Computed values

amorphous Ga2O3 (a-Ga2O3), O atom (neighbours Ga at 1.83 Å (which has 4 O), Ga at 1.87 Å (5 O), Ga at 2.19 Å (5 O)), defect-free, quenched sample 3, 1 eV broadening, energy scale calibrated to ZnO's measured peak by LAK with a full core hole on r2SCAN geometries (remark: not checked against measurements; a learned potential made the glass) → peak cross-section of the O K-edge absorption (1st of 5 peaks) 1.05 Mb, peak cross-section of the O K-edge absorption (2nd of 5 peaks) 0.59 Mb, peak cross-section of the O K-edge absorption (3rd of 5 peaks) 0.49 Mb, peak cross-section of the O K-edge absorption (4th of 5 peaks) 0.45 Mb, peak cross-section of the O K-edge absorption (5th of 5 peaks) 0.47 Mb